Q: What does r2SCAN give for F substituting for H in a sheet of LuHCl (1 in 8)?
A: The unit-cell edge length a is 3.655 angstrom, the thickness excluding van der Waals radii is 6.035 angstrom, the mean dopant–neighbour distance over the 4 closest atoms is 2.234 angstrom and the change in the in-plane area per atom is 1.655 %.

Task: estimate the PBEsol result for I replacing Se (I_Se) in rhombohedral Co3Sn2Se2 (R-3m) (1 of 8 replaced).
Answer: unit-cell edge length a 5.372 angstrom, c-axis length 13.74 angstrom, mean dopant–neighbour distance over the 3 closest atoms 2.424 angstrom and relative change in volume per atom 2.163 %

Task: estimate the HSE06 result for orthorhombic Cd4ZnSe2Te3 (Imm2).
Answer: unit-cell edge length a 4.464 angstrom, cell length b 4.465 angstrom, c-axis length 31.54 angstrom, theoretical density 5.577 g/cm3, average nearest-neighbour interatomic distance 2.706 angstrom and separation of the closest pair of atoms 2.677 angstrom

Q: What does r2SCAN give for monoclinic Ta3W2Mo (Pm)?
A: The unit-cell edge length a is 2.833 angstrom, the cell length b is 4.534 angstrom and the c-axis length is 7.830 angstrom.